Calculated properties

Q: What does scalar-relativistic CCSD(T) give for a two-atom system of uncharged Be and K in free space (lowest electronic state found, spin-unrestricted) (remark: unlike r2SCAN's)?
A: The 2M_S at R = 1.6 Å is 1.

Task: estimate the scalar-relativistic LDA result for a two-atom system of uncharged Y and Tl in free space (lowest electronic state found, spin-unrestricted) (remark: unlike r2SCAN's).
Answer: 2M_S at R = 0.7 Å 0.00 and 2M_S at R = 1.2 Å 0.00

Q: What does scalar-relativistic r2SCAN give for a two-atom system of uncharged P and S in free space (lowest electronic state found, spin-unrestricted)?
A: The 2M_S at R = 0.125 Å is 1, the 2M_S at R = 0.15 Å is 1, the 2M_S at R = 0.2 Å is 1, the 2M_S at R = 0.25 Å is 1, the 2M_S at R = 0.3 Å is 1 and the 2M_S at R = 0.35 Å is 1.

Q: What does scalar-relativistic r2SCAN give for an isolated pair of neutral C and Hg atoms (lowest electronic state found, spin-unrestricted)?
A: The 2M_S at R = 0.5 Å is 2, the 2M_S at R = 0.6 Å is 2, the 2M_S at R = 0.7 Å is 2, the 2M_S at R = 0.8 Å is 2, the 2M_S at R = 0.9 Å is 2 and the 2M_S at R = 1 Å is 2.